| Formula | Space group | Functional | Imaginary part of the dielectric constant due to interband transitions at 3 eV | Imaginary part of the dielectric constant due to interband transitions at 5 eV |
|---|---|---|---|---|
| BaZrBi2 | R-3m | r2SCAN+rVV10 | 10 | 7.3 |